crystal	space group	case	functional	mass-weighted displacement ΔQ between the charge states (+2/+1) [amu^½ Å]	largest displacement of an atom between the charge states (+2/+1) [Å]
monoclinic hafnium(IV) oxide	P21/c, #14	complex formed by an O vacancy defect and an In-on-Hf substitution (Vac_O–In_Hf), on the O site with 3 Hf neighbours at a mean 2.08 Å, net spin 1 μB at charge +2 and 0 μB at charge +1	HISS	3.44	0.23